First-principles data

rev-vdW-DF2 predicts that CCHCHCO(ads) on Rh(211) has a Bader charge on the adsorbate (net) of -0.79 e, a change in work function due to adsorption of one adsorbate per 1.07 nm² of -0.22 eV and a highest harmonic vibrational frequency of the adsorbate of 2992 cm^-1.
r2SCAN on r2SCAN+rVV10 geometries gives a Zr atom (bonded to 4 Cl, and to N of the surface) of intact adsorbed ZrCl4 on β-Si3N4(0001) surface with 6.0 NH2 and 6.0 NH groups per nm² (coverage 0.67 per nm²) an initial-state Bader charge of Zr (no core hole) of 2.39 e.
PBEsol ΔSCF on r2SCAN+rVV10 geometries gives a C atom (bonded to 3 H and N; one of 4 alike) of intact adsorbed SiH2(NMe2)2 on clean NiSi(010) slab (Miller indices referred to the Pnma cell with b shortest) (coverage 0.89 per nm²) (remark: not checked against measurements; the thin slab distorts; the surface is metastable, as it has a lower form; the hole is probably overscreened in this small cell; a charge-transfer final state, so the main line may lie higher) a core-level C 1s binding-energy shift (relative to C bonded to 3 H and N in gaseous SiH2(NMe2)2, after adding the adsorbate-free surface's work function) of -0.03 eV.
transition-state theory on ωB97M-V//r2SCAN+rVV10 gives the reaction CH3* + H* → CH4(g) (recombinative desorption) at a threefold atom at the trench's edge and the dimer atom that it bears (Ga-CH3 and As-H) on β2(2×4) GaAs (001) slab with an otherwise bare surface (2.55 nm² cell) (remark: r2SCAN+rVV10 missed its lab check on barriers; a higher saddle may lie on the way; the surface rearranged as it relaxed) a log10 of the rate coefficient for crossing the barrier, in s⁻¹, at 400 °C of -1.9, a log10 of the rate coefficient for crossing the barrier, in s⁻¹, at 550 °C of 0.9 and a log10 of the rate coefficient for crossing the barrier, in s⁻¹, at 700 °C of 2.8.
RPBE//rev-vdW-DF2 predicts that H atom adsorbed on Mo(321) at a F precoverage of 10.8 nm⁻² (1.11 nm² cell) (remark: the same calculation in rev-vdW-DF2 missed its lab check on clean surfaces) has an E_f [reference species: H2(g)] of -0.12 eV and a change in adsorption energy relative to the clean surface (positive = weaker binding) of 0.57 eV.
a collision-limit estimate on r2SCAN-D4//PBE0-D3(BJ) gives the gas-phase reaction GeCl(OiPr)3 → Ge(OiPr)3 + Cl (remark: not checked against measurements) a log10 k∞ (s⁻¹), upper bound, 200 °C of -26.4, a log10 k∞ (s⁻¹), upper bound, 300 °C of -18.7 and a log10 k∞ (s⁻¹), upper bound, 400 °C of -13.3.
r2SCAN with half a core hole gives an O atom (neighbours In at 2.06 Å (which has 4 O), In at 2.21 Å (4 O), In at 2.24 Å (5 O); 2.84 Å from the defect) at an O vacancy (charge 0; the missing O was bonded to 3 In; nearest metals In at 1.7 Å, In at 2.0 Å, In at 2.6 Å, In at 3.8 Å and In at 3.8 Å) in amorphous-phase In2O3 (remark: such values missed their lab check; a learned potential made the glass; it may ionize in a larger cell) a change in oxygen K-edge X-ray absorption onset energy from that of the same atom without the defect of -0.89 eV and an O K-edge absorption centroid shift relative to the same atom without the defect of -0.17 eV.
r2SCAN ΔSCF predicts that an In atom (neighbours O at 2.09, 2.11, 2.12, 2.19 and 2.24 Å; nearest metal Ga at 3.25 Å; 2.36 Å from the defect) at an O vacancy (charge +2; the missing O was bonded to 2 In, 1 Ga and 1 Zn; nearest metals Zn at 2.0 Å, Ga at 2.4 Å, In at 2.4 Å, In at 2.4 Å and Zn at 3.2 Å) in amorphous indium gallium zinc oxide with an atomic ratio of In:Ga:Zn = 2:1:2 (remark: not checked against measurements; a learned potential made the glass; includes a lasting rearrangement of the glass; without the cell's charged background, about 0.2 eV higher per unit of positive charge) has a ΔBE(In 3d) relative to the In mean in the defect-free film of 0.67 eV.
DFT-r2SCAN predicts that a Ga atom (bonded to 5 O; to 4 O without the defect; 3.71 Å from the defect) at interstitial H (charge -1; as H on metal; nearest metals In at 1.7 Å, Ga at 1.9 Å, Zn at 2.9 Å, Ga at 3.0 Å and Ga at 3.2 Å) in amorphous In-Ga-Zn oxide (In:Ga:Zn = 3:1:2) (remark: not checked against measurements; a learned potential made the glass; usually not the lowest form at this charge; without the cell's charged background, about 0.2 eV higher per unit of positive charge; with the core hole its sign may differ) has an initial-state Ga 1s core-level binding energy shift relative to the Ga average in the defect-free film of 0.05 eV and an initial-state Ga 1s core-level binding energy shift relative to the same atom in the defect-free structure of -0.31 eV.
r2SCAN-D4//ωB97X-D3(BJ) predicts that the gas-phase DI process e⁻ + RuI(CO)2 → 2e⁻ + RuI(CO)⁺ + CO (remark: not checked against measurements) has a 0 K thermochemical threshold energy of 10.54 eV.
DFT-r2SCAN predicts that C on Sn's site in rutile SnO2 (space group P42/mnm) has a net atomic charge of C from Bader analysis, defect charge state +1 of 2.35 e and a net atomic charge of C from Bader analysis, defect charge state 0 of 2.35 e.
ωB97M-V/C-PCM//B3LYP-D4 predicts that the conversion of H2O and Si(OH)(OSiH3)(NHSiH3)2 to SiH3(OH) and Si(OH)2(NHSiH3)2 in an aqueous medium (undissociated molecules at 1 mol/L in pure water, no explicit solvent) (remark: checked against only a few measurements) has a Gibbs free energy change for the reaction at 25 °C of 7.7 kJ mol⁻¹.
PBE0-D3(BJ)//ωB97X-D3(BJ) gives gas-phase CO⁺ formation via e⁻ + Fe(C4H6)(CO)3 → Fe(C4H6)(CO)2 + CO⁺ + 2e⁻ (ligand: butadiene) (remark: not checked against measurements; the double hybrid and the other functionals disagree; a ground state's spin is unsure) a 0 K thermochemical threshold energy of 15.72 eV.
RPBE//rev-vdW-DF2 gives NH3 adsorbed on W(110) (remark: the same calculation in rev-vdW-DF2 missed its lab check on binding energies) a ΔG of adsorption at 200 °C and a pressure of 10 Pa, harmonic adsorbate model of 0.38 eV, a ΔG of adsorption at 300 °C and a pressure of 10 Pa, harmonic adsorbate model of 0.59 eV and a ΔG of adsorption at 400 °C and a pressure of 10 Pa, harmonic adsorbate model of 0.81 eV.
LAK on r2SCAN geometries gives an In atom (bonded to 5 O; 3.91 Å from the defect) at an O vacancy holding one H (charge +1; as H on metal; the missing O was bonded to 2 In and 1 Ga; nearest metals Ga at 1.9 Å, In at 2.1 Å, In at 2.5 Å, Ga at 3.3 Å and In at 3.7 Å) in low-density amorphous InGaZnO4 (4.75 g/cm³) (remark: such values missed their lab check, which had only other elements; a learned potential made the glass; the sign means little, as η is near 1) a ¹¹⁵In quadrupole coupling C_Q (eQV_zz/h) of -227 MHz.
ωB97M-V/SMD//B3LYP-D4 gives the second transition state in the aqueous cleavage of the Si-O bond of SiH2(OH)-OSiH3 (a cluster model of hydrogen silsesquioxane) by acid hydrolysis with H3O⁺ (3 further explicit waters, etchant at 1 mol/L, associative path; at this point: Si-O breaks and H transfer) a Wiberg bond order between the central Si and the leaving O of 0.31, a central Si atomic charge (IAO) of 1.36 e and a q_IAO(leaving O) of -0.85 e.
RPBE predicts that Cr_Fe at the 1/2⟨111⟩ edge dislocation in Fe (space group Im-3m, no. 229) (Burgers vector 1/2⟨111⟩, line along ⟨112⟩, glide plane (110), one defect per 7.0 Å of line) has a distance between Cr and its closest neighboring atom in the bulk of 2.48 Å and a Löwdin partial charge of Cr in bulk material of 0.22 e.
r2SCAN+rVV10 gives the reaction O-H* + Ru(tmm)(CO)3 → O-Ru(CO)3(tmm·H)* (Ru(tmm)(CO)3 = tricarbonyl(trimethylenemethane)ruthenium) at a full inhibitor layer of (dimethylamino)dimethyl(3,3,3-trifluoropropyl)silane (bound by SiMe2(C2H4CF3)(NMe2) + H* → SiC5H10F3* + C2H7N; 0.7 per nm²) on methylated a-SiO2 representing SiOCH, with surface densities of 2.8 nm⁻² for Si-CH3 and 1.4 nm⁻² for OH (1.45 nm² cell) (remark: an unconfirmed saddle; one patch of a glass that a learned potential made; the slab may have a lower form) a net Bader charge of the reacting O atom at the TS of -1.42 e, a net Bader charge of the reacting H atom at the TS of 0.50 e, a net Bader charge of the reacting Ru atom at the TS of 1.02 e and a net Bader charge of the reacting C atom at the TS of -0.18 e.
DD-RSH-CAM gives Sr_Si in zinc-blende Ge0.5Si0.5 (space group F-43m, no. 216) (remark: not converged with the cell's size; a charge may not be stable) a charge-state transition level (0/-1) referenced to the VBM of 0.59 eV and a charge-state transition level (0/-1) under the CBM of 0.42 eV.
PBE0-D3(BJ)/SMD//B3LYP-D4 predicts that Ge-Ge bond oxidation by aqueous peracetic acid (Ge cluster model GeF3-GeH3) (3 further explicit waters, etchant at 1 mol/L, an alternative to the lowest path found, multistep oxidation) (remark: this method missed its lab check; ωB97M-V's barriers for Ge and SiGe are far above those from measured etch rates) has a Δ‡G at 25 °C (greatest increase from the reactants or any preceding local minimum) of 71.9 kJ mol⁻¹.
DFT-PBEsol predicts that a freestanding (111) thin film (t = 0.4 nm) of Co (space group Fm-3m, no. 225) (2 atomic layers) (remark: this method missed its lab check on elements' work functions) has a work function of 5.16 eV.
r2SCAN+rVV10//rev-vdW-DF2 gives the reaction Mo(NH)F* → Mo(NH)* + F* on Mo/N-terminated β-Mo2N(001) (remark: the same calculation in rev-vdW-DF2 missed its lab check) an ETS − EIS, with the adsorbed reactant as initial state of 1.31 eV.
DFT-PBEsol predicts that yttrium-doped wurtzite GaN (8.33% of cation sites) ((0001) film at +1% biaxial strain, one quasi-random Ga44Y4N48 cell) (remark: not checked against measurements) has a k_t² of 4.6 %.
PBEsol on HSE06 geometries gives interstitial F in wurtzite GaN (space group P63mc) (charge 0, spin 1/2, about Cs symmetry, nucleus: Ga with 4 N at 1.88 to 1.95 Å, 1.88 Å from the atom with the most spin) (remark: this charge is never the stable one) a ⁶⁹Ga quadrupole coupling constant of 18.0 MHz and a net unpaired spin inside the atomic Voronoi polyhedron of 0.001 electrons.